{"compound": "monazite-type lanthanum arsenate", "method": "r2SCAN", "K/G": 2.25, "longitudinal acoustic velocity [km/s]": 5.53, "shear wave velocity [km/s]": 2.92, "average speed of sound [km/s]": 3.26, "characteristic Debye temperature Θ [K]": 404, "minimum phonon thermal conductivity [W/(m·K)]": 1.1}
{"compound": "SnGe4Te5", "space_group": "Immm, No. 71", "method": "r2SCAN+rVV10", "K/G": 1.44, "longitudinal acoustic velocity [km/s]": 3.94, "shear wave velocity [km/s]": 2.37, "average speed of sound [km/s]": 2.62, "characteristic Debye temperature Θ [K]": 259, "minimum phonon thermal conductivity [W/(m·K)]": 0.53}
{"compound": "Fe2AsTe3", "space_group": "Pm, No. 6", "method": "r2SCAN", "remark": "metallic, and in good metals electrons carry most of the heat", "K/G": 1.17, "longitudinal acoustic velocity [km/s]": 4.73, "shear wave velocity [km/s]": 2.99, "average speed of sound [km/s]": 3.29, "characteristic Debye temperature Θ [K]": 359, "minimum phonon thermal conductivity [W/(m·K)]": 0.80}
{"compound": "RbLiCrO4", "space_group": "P6_3, No. 173", "method": "r2SCAN", "K/G": 1.99, "longitudinal acoustic velocity [km/s]": 4.24, "shear wave velocity [km/s]": 2.33, "average speed of sound [km/s]": 2.59, "characteristic Debye temperature Θ [K]": 304, "minimum phonon thermal conductivity [W/(m·K)]": 0.77}
{"compound": "LaPdPtIn", "space_group": "P-6m2, No. 187", "method": "r2SCAN", "remark": "metallic, and in good metals electrons carry most of the heat", "K/G": 2.88, "longitudinal acoustic velocity [km/s]": 3.70, "shear wave velocity [km/s]": 1.80, "average speed of sound [km/s]": 2.02, "characteristic Debye temperature Θ [K]": 215, "minimum phonon thermal conductivity [W/(m·K)]": 0.52}
{"compound": "Ca4Hf4O11", "space_group": "Pm, No. 6", "method": "r2SCAN", "K/G": 1.63, "longitudinal acoustic velocity [km/s]": 6.25, "shear wave velocity [km/s]": 3.63, "average speed of sound [km/s]": 4.03, "characteristic Debye temperature Θ [K]": 505, "minimum phonon thermal conductivity [W/(m·K)]": 1.3}
{"compound": "UVSe3", "space_group": "Pnma, No. 62", "method": "r2SCAN", "K/G": 2.03, "longitudinal acoustic velocity [km/s]": 3.99, "shear wave velocity [km/s]": 2.18, "average speed of sound [km/s]": 2.43, "characteristic Debye temperature Θ [K]": 255, "minimum phonon thermal conductivity [W/(m·K)]": 0.58}
{"compound": "Sc5CrRu6", "space_group": "Immm, No. 71", "method": "r2SCAN", "remark": "metallic, and in good metals electrons carry most of the heat", "K/G": 2.25, "longitudinal acoustic velocity [km/s]": 5.70, "shear wave velocity [km/s]": 3.01, "average speed of sound [km/s]": 3.36, "characteristic Debye temperature Θ [K]": 400, "minimum phonon thermal conductivity [W/(m·K)]": 1.0}
{"compound": "AlSiTe3", "space_group": "P-31m, No. 162", "method": "r2SCAN+rVV10", "K/G": 1.63, "longitudinal acoustic velocity [km/s]": 3.29, "shear wave velocity [km/s]": 1.91, "average speed of sound [km/s]": 2.12, "characteristic Debye temperature Θ [K]": 205, "minimum phonon thermal conductivity [W/(m·K)]": 0.42}
{"compound": "Ba3Ni2Zn4", "space_group": "C2/m, No. 12", "method": "r2SCAN", "remark": "metallic, and in good metals electrons carry most of the heat", "K/G": 3.24, "longitudinal acoustic velocity [km/s]": 2.98, "shear wave velocity [km/s]": 1.39, "average speed of sound [km/s]": 1.57, "characteristic Debye temperature Θ [K]": 159, "minimum phonon thermal conductivity [W/(m·K)]": 0.37}
{"compound": "ZrAu3", "space_group": "Pmmn", "method": "r2SCAN", "remark": "metallic, and in good metals electrons carry most of the heat", "K/G": 3.33, "longitudinal acoustic velocity [km/s]": 3.79, "shear wave velocity [km/s]": 1.75, "average speed of sound [km/s]": 1.98, "characteristic Debye temperature Θ [K]": 223, "minimum phonon thermal conductivity [W/(m·K)]": 0.59}
{"compound": "NaMg2(SeO3)2(OH)", "space_group": "Pnma, No. 62", "method": "r2SCAN", "K/G": 2.32, "longitudinal acoustic velocity [km/s]": 5.08, "shear wave velocity [km/s]": 2.66, "average speed of sound [km/s]": 2.97, "characteristic Debye temperature Θ [K]": 379, "minimum phonon thermal conductivity [W/(m·K)]": 1.1}